Simulation summary

CH3CH(CH3)OH on MeCp-covered Ru(0001) (MeCp coverage 1.9 nm⁻²), supercell area of 1.59 nm² by rev-vdW-DF2 → closest O(ads)–Ru(surf) contact 2.38 Å, maximum C–C bond distance in the adsorbate 1.52 Å, adsorbate C–O bond length 1.46 Å